{"formula": "bare (110)-oriented tungsten surface", "case": "O atom (in OH; bonded to H, and to 2 W of the surface) of reacted MeSO3H (split into CH3O2S (on W) and OH (on W)), adsorption density 0.88 nm⁻²", "xc": "r²SCAN+rVV10", "remark": "other products may be lower", "bond distance R(O–H) [Å]": 0.97, "minimum O–W bond distance to the substrate [Å]": 2.14, "longest O–W(surf) bond length [Å]": 2.16, "z coordinate relative to the highest non-hydrogen atom of the slab without adsorbate [Å]": 1.7}
{"formula": "methylated amorphous SiO2 (a model of SiOCH), with 2.8 Si-CH3 and 1.4 OH per nm²", "case": "benzenethiol adsorbed, 1.45 nm² cell, gas at 10 Pa", "xc": "transition-state theory on r²SCAN+rVV10", "remark": "not checked against measurements; one patch of a glass that a learned potential made; the slab may have a lower form", "log10 of the equilibrium fractional coverage by the intact molecule at 250 °C, ignoring reactions": -6.0}
{"formula": "cyclo[CCH(O)CH2CH2CHCH] adsorbed on Ru(10-11)", "xc": "rev-vdW-DF2", "shortest O-Ru distance (adsorbate O, surface Ru) [Å]": 2.09, "shortest C-Ru distance (adsorbate C, surface Ru) [Å]": 2.06, "shortest H-Ru distance (adsorbate H, surface Ru) [Å]": 1.90, "O–C bond length in the adsorbate [Å]": 1.45, "largest C-C bond length inside the adsorbate [Å]": 1.54, "C–H bond length in the adsorbate [Å]": 1.15}
{"formula": "La4Rh3", "sg": "I-43d", "case": "r2SCAN structure", "xc": "DFT-HSE06", "resistivity–mean free path product, constant-λ approximation [×10⁻¹⁶ Ω m²]": 25.4}
{"formula": "clean TiN(100) vs. a-SiO₂ with 4.1 OH/nm²", "case": "initial uptake of tricarbonyl(trimethylenemethane)ruthenium after the inhibitor 1,2,4-triazole (100 Pa; a full layer wherever it stays), at 10 Pa precursor", "xc": "transition-state theory on r²SCAN+rVV10 (no better than guessing on published processes)", "remark": "this method missed its lab check on sticking probabilities; first steps on ideal surfaces, not a film's selectivity; one patch of a glass that a learned potential made; the limits are for a further step that takes 1 s or no time; the reference surface relaxed to a lower form; the slab has a lower form; this approach missed its lab check on selectivity; uptake on TiN(100) may be too low", "lower-bound estimate of the decadic logarithm of the uptake-rate ratio of TiN(100) to SiO₂ at 250 °C": -5.7, "lower-bound estimate of the decadic logarithm of the uptake-rate ratio of TiN(100) to SiO₂ at 350 °C": -4.9, "upper estimate of the log10 relative uptake rate, TiN (100) versus SiO₂, at 250 °C": -4.2, "upper estimate of the log10 relative uptake rate, TiN (100) versus SiO₂, at 350 °C": -1.6}
{"formula": "amorphous Ta₂O₅ with 4.7 OH per 100 Å² of surface", "case": "reaction Ru(tmm)(CO)3 → Ru(tmm)(CO)2* + CO (Ru(tmm)(CO)3 = tricarbonyl(trimethylenemethane)ruthenium) at a full inhibitor layer of trimethoxy(propyl)silane (bound by Si(nPr)(OMe)3 + H* → SiC5H13O2* + CH4O; 1.6 per nm²), 10 Pa gas pressure, 1.27 nm² cell", "xc": "transition-state theory on HSE06-D3(BJ)//r²SCAN+rVV10", "remark": "not checked against measurements; an unconfirmed saddle; one patch of a glass that a learned potential made; the slab has a lower form; with estimated vibrations", "base-10 logarithm of the per-site net rate in s⁻¹ at 150 °C, assuming no competing reactions": -13.9, "base-10 logarithm of the per-site net rate in s⁻¹ at 250 °C, assuming no competing reactions": -11.4, "base-10 logarithm of the per-site net rate in s⁻¹ at 350 °C, assuming no competing reactions": -9.7}
{"formula": "TiSi2", "sg": "Cmcm", "case": "free-standing 0.46 nm thick (110) film, 8 atomic layers, both faces Si-terminated and cut 0.40 Å above the next Si layer", "xc": "RPBE on rescaled r²SCAN geometries", "remark": "not checked against measurements", "formation energy per atom relative to the bulk compound at 0 K (chemical potential of excess atoms taken from silicon in the diamond structure) [eV per atom]": 0.605, "surface energy per nominal area at 0 K (excess atoms referenced to diamond-cubic Si) [J m-2]": 1.53}
{"formula": "the gas-phase dissociative ionization e⁻ + Si(nBu)Cl2 → SiCl2 + nBu⁺ (rearranged) + 2 e⁻", "xc": "ωB97M-V//ωB97X-D3(BJ)", "remark": "not checked against measurements", "thermodynamic threshold energy at 0 K [eV]": 8.74}